rev-vdW-DF2//r2SCAN+rVV10 run on bare rutile TiO2(110), etch step *OH + *OH → *O + H2O(g) (H2O forming from OH and a neighbouring OH; once the site has reacted with 2 HCl), 1.15 nm² cell (remark: not checked against measurements; a better way to the gas may need less; sensitive to the slab's thickness; the initial surface may have a lower form) finished: maximum energy climb along the path through desorption, from any state to a later one = 1.90 eV
ωB97X-D3(BJ) run on NbCl₃I₂ + HI → NbCl₂I₃ + HCl (gas-phase protonolysis) finished: 298 K reaction entropy at 1 bar = -12.4 J/(mol K), zero-point vibrational energy contribution to the heat of reaction = 1.9 kJ mol⁻¹
PBE0-D3(BJ)/SMD//B3LYP-D4 with no outer waters and a literature proton hydration energy run on the aqueous equilibrium [As(HPO4)(OH)4]⁻ ⇌ [AsO2(HPO4)(OH)]²⁻ + H2O + H⁺, ligand, in any protonation state: phosphate (remark: the same calculation in ωB97M-V/SMD missed its lab check; the method's mean absolute error on like measurements is 4.1 log units) finished: pKa value at 25 °C = 4.6
PBEsol at r2SCAN's lattice run on alpha-Al₂O₃, Si-for-Al substitution adjacent to a La-for-Al substitution, charge -1, C1 symmetry, atom: the defect's Si, with 3 O as neighbours finished: highest local vibrational mode (LVM) frequency with only this atom allowed to move = 573 cm^-1
r2SCAN+rVV10 run on OH-terminated α-cristobalite SiO₂(101) with 4.9 single Si-OH groups per nm², band of the O-H stretch of weakly hydrogen-bonded OH bonded to Si (one mode per cell) at the reacting site after the step O-H* + Hf(OiPr)4 → O-Hf(OiPr)3* + iPrOH, 1.6 nm² surface cell (remark: the product may have lower forms) finished: average bond length for the stretching mode = 0.966 angstrom, k_∥ (Cartesian, interatomic, along the bond) = 48.2 eV/Å², HB length (H...O) = 2.47 angstrom
optB88-vdW//rev-vdW-DF2 run on AlI₃ adsorbed on an aluminum-terminated Al₃Ti(110) slab precovered with 10.0 chlorine atoms per nm², supercell area of 1.4 nm² (remark: the same calculation in rev-vdW-DF2 missed its lab check on clean surfaces; the surface itself rearranges; an adsorbed state may be short-lived; it may split as it lands; the layer has a lower arrangement that the search missed; may include a further rebuilding of the surface; it binds differently on the clean surface) finished: adsorption energy penalty vs. the clean surface (positive = weaker binding) = 1.30 eV
optB88-vdW//rev-vdW-DF2 run on surface reaction N₂H₄(ads) + I(ads) → NH₂NH(ads) + HI(ads) on Mo(321) bearing 5.4 preadsorbed I per nm², supercell area of 1.11 nm² (remark: the same calculation in rev-vdW-DF2 missed its lab check on clean surfaces' barriers; the layer rearranges into a higher form than its reference, and a lower one may exist) finished: activation energy relative to the separately adsorbed reactants = 1.41 eV, activation energy of the reverse reaction from the separately adsorbed products = 0.43 eV
r²SCAN run on Ta on Hf's site in amorphous Hf41Si11N48, mean over sites (remark: not checked against measurements; a learned potential made the glass) finished: E_sub with μ_Ta and μ_Hf set to the bulk elements = 1.47 eV
rev-vdW-DF2 run on CO₂ on O-precovered Ru(101̄5) (14.8 O/nm²), supercell area of 1.35 nm² (remark: this method missed its lab check on clean surfaces; the search may have missed a lower arrangement of the layer; it binds differently on the clean surface) finished: adsorption energy penalty vs. the clean surface (positive = weaker binding) = 0.96 eV
transition-state theory with Eckart tunneling on ωB97M-V//ωB97X-D3(BJ) run on the gas-phase abstraction Ru(EtCp)2 + F → Ru(cyclo[C(CHCH3)CHCHCHCH])(EtCp) + HF (remark: not checked against measurements; in ωB97M-V at 300 °C it's limited by collisions, so only an upper bound; overstated, as the saddle lies below the reactants; another path may be far faster) finished: log10 k at 100 °C (high-pressure limit, k in cm³ molecule⁻¹ s⁻¹) = -9.3, log10 k at 200 °C (high-pressure limit, k in cm³ molecule⁻¹ s⁻¹) = -9.2, log10 k at 300 °C (high-pressure limit, k in cm³ molecule⁻¹ s⁻¹) = -9.2, log10 k at 400 °C (high-pressure limit, k in cm³ molecule⁻¹ s⁻¹) = -9.2
r2SCAN ΔSCF run on Ga-Zn-O in the amorphous phase (Ga:Zn at. ratio 1:5), O atom (of a hydroxyl; neighbours Zn at 1.98 Å (which has 4 O), Zn at 2.02 Å (4 O), Zn at 2.03 Å (4 O); H at 1.008 Å; 1.01 Å from the defect) at interstitial H (charge +1; as a hydroxyl; nearest metals Zn at 2.4 Å, Zn at 2.5 Å, Zn at 2.5 Å, Zn at 2.6 Å and Zn at 2.6 Å) (remark: a learned potential made the glass; without the cell's charged background, about 0.2 eV higher per unit of positive charge) finished: O 1s BE shift vs. mean O BE of the defect-free film = 1.11 eV
r2SCAN+rVV10 run on C₂H₂ on 1 ML H-capped Si(111) (one H atop each top Si), molecular adsorption, coverage 0.87 nm⁻² (remark: some Bader basins are ill defined) finished: net charge of the adsorbed species by Bader partitioning = 0.00 e